Within DFT (PBEsol), the (11-20) surface plane of Mo$_{3}$Nb$_{4}$V$_{2}$ (P-3m1, No. 164) (slab thickness = 9.0 Å) is found to have a work function Φ of 4.60 eV.